Q: What does r²SCAN+rVV10 give for the (110) surface of Sc3Ir5Si2 [P4/mbm]?
A: The specific surface energy is 2.31 J m-2.

Task: estimate the DFT-r2SCAN result for the triclinic Ba8Sr7Bi8CdIn8O48 (1-21) surface [P1, #1].
Answer: specific surface energy 1.17 J m-2

Task: estimate the DFT-r2SCAN result for the (011) surface of TiBe8Sn7As12P4 [P1] (remark: perhaps lowered by a distortion).
Answer: specific surface energy 0.93 J m-2

Task: estimate the r²SCAN+rVV10 result for the (010) surface of Ag2SiTe2Se [Imm2].
Answer: specific surface energy 0.28 J m-2

Q: What does r²SCAN+rVV10 give for the monoclinic Bi3Te2Se2 (40-1) surface [C2/m, #12]?
A: The specific surface energy is 0.31 J m-2.

Task: estimate the r²SCAN+rVV10 result for the chalcopyrite LGSe (101) surface.
Answer: specific surface energy 0.60 J m-2

Task: estimate the r²SCAN+rVV10 result for the orthorhombic InTe2 (130) surface [Pnnm, #58].
Answer: specific surface energy 0.23 J m-2

Task: estimate the r²SCAN+rVV10 result for the (321) surface of Tl2CdSiTe4 [I-42m].
Answer: specific surface energy 0.38 J m-2